We ran HSE06 hybrid DFT on N on O's site next to a vacancy of O in monoclinic HfO2 [P21/c] (charge 0, spin 1/2, on the O site with 4 Hf at a mean 2.20 Å and the O site with 3 Hf at a mean 2.08 Å, about C1 symmetry, nucleus: Hf with 6 O at 2.06 to 2.25 Å and 1 N at 2.19 Å, 6.16 Å from the atom with the most spin) (remark: hardly checked against measurements for such a metal; the orbital term is left out, and may be large; the isotropic part lacks core polarization) and found that its isotropic hyperfine coupling constant of ¹⁷⁷Hf is 18.9 MHz and its ¹⁷⁷Hf dipolar HFC A_dip (A∥ = A_iso + 2A_dip) is 0.85 MHz. When HF-dosed fluorinated α-Al2O3(0001), 15.3 bridging F/nm² before dosing and 0.7 HF/nm² adsorbed (surface unit cell of 1.37 nm²) is calculated with r²SCAN+rVV10 (remark: from a provisional projection), the average ICOHP of the F-H bonds for added F coordinated to 1 H is -9.79 eV and the mean ICOBI per F–H bond, added F with 1 H neighbours is 0.72. We ran PBEsol on rescaled r²SCAN geometries on a neutral Pt vacancy in PtAl2 [Fm-3m] (removed Pt referred to the pure element) (remark: not checked against measurements) and found that its formation energy E_f is 3.54 eV. When free-standing TiO2(001) (α-PbO2-type parent phase, Pbcn, No. 60, thickness of 7 cation layers) (indices based on a 4.5 × 5.5 × 4.9 Å unit cell, bare surfaces) is calculated with one-shot HSE06 on r²SCAN+rVV10 orbitals and geometries (remark: not checked against measurements; these methods wrongly put other TiO2 phases below rutile), the formation energy from the bulk rutile polymorph (P42/mnm) is 253.2 meV per cation and the bulk transformation energy from rutile (P42/mnm) to the polymorph from which the slab was cut is -8.7 meV per cation.